rev-vdW-DF2 gives the reaction RuO3(OH)* + H* → RuO3* + H2O* on Ru(0001) (remark: this method missed its lab check; a lower path, on which other bonds change too, may exist) an activation barrier with respect to the separately adsorbed reactants of 1.58 eV. RPBE//rev-vdW-DF2 predicts that Al(N(CH3)2)3(ad) + IrCl(CO)3(ad) → Al(N(CH3)2)3Cl(ad) + Ir(CO)3(ad) on IrAl(110) (Al/Ir-terminated) (remark: a much lower path may exist) has an activation barrier with respect to the separately adsorbed reactants of 1.69 eV. RPBE//rev-vdW-DF2 gives Al(CH3)3Cl* + Rh(CO)2* -> Al(CH3)2Cl* + Rh(CH3)(CO)2* on Al/Rh-terminated RhAl (110) (remark: a pose with a barely broken bond is lower) an activation barrier with respect to the separately adsorbed reactants of 0.41 eV. optB88-vdW//rev-vdW-DF2 gives the reaction TiCl4* + SiCl3* → TiCl3* + SiCl4* on Si-terminated C49-TiSi2(021) (axes a < c < b) (remark: the same calculation in rev-vdW-DF2 missed its lab check; the path may rise further; only an estimate, as no saddle converged; further bonds break past the saddle; the top lies below the separated reactants or products) an activation barrier with respect to the separately adsorbed reactants of -0.01 eV. r2SCAN+rVV10//rev-vdW-DF2 predicts that the reaction Ti(CH3CH(CH2)CH3)(N(CH3)2)2Cl* + H* → Ti(N(CH3)2)2Cl* + CH3CH(CH3)CH3* on Al-terminated Al3Ti(110) (remark: the same calculation in rev-vdW-DF2 missed its lab check) has an activation barrier with respect to the separately adsorbed reactants of 0.42 eV. r2SCAN+rVV10//rev-vdW-DF2 gives the reaction Ni(Cp)* + O* → Ni(cyclo[CCHCHCHCH])* + OH* on Ni(111) (remark: the same calculation in rev-vdW-DF2 missed its lab check) an activation barrier with respect to the separately adsorbed reactants of 1.29 eV. rev-vdW-DF2 predicts that the reaction Rh(EtCp)(chd)* + O* → Rh(chd)* + cyclo[C(CH2CH3)(O)CHCHCHCH]* on Rh(211) (chd: 1,3-cyclohexadiene) (remark: this method missed its lab check; a much lower path may exist; only an estimate, as no saddle converged) has an activation barrier with respect to the separately adsorbed reactants of 2.59 eV. rev-vdW-DF2 gives the reaction Mo(N(CH3)2)4* + O* → Mo(CH3NCH2)(N(CH3)2)3* + OH* on Mo(110) precovered with 9.1 O per nm² (supercell area of 1.75 nm²) (remark: this method missed its lab check on clean surfaces' barriers) an activation barrier with respect to the separately adsorbed reactants of 1.15 eV.